{"formula": "Fe6CN2", "sg": "P-31m", "case": "at 20 GPa", "xc": "OFR2", "electronic density of states near the Fermi level (within about 0.2 eV) [states/eV per atom]": 1.015, "spin polarisation near the Fermi level [%]": -46.42, "largest on-site spin moment [μ_B]": 1.304}
{"formula": "orthorhombic In5N2Sb3", "sg": "Imm2, orthorhombic", "case": "at p = 2 GPa", "xc": "v2-sregTM", "electronic density of states near the Fermi level (within about 0.2 eV) [states/eV per atom]": 0.261}
{"formula": "ZrCo7", "sg": "Fm-3m", "xc": "OFR2", "magnetic moment [μB/atom]": 1.21}
{"formula": "tetragonal FeGa5", "sg": "I4/mcm, tetragonal", "xc": "PET-OMat-S (machine-learned potential)", "remark": "without LO-TO splitting", "maximum zone-center phonon frequency (no LO-TO splitting) [1/cm]": 330}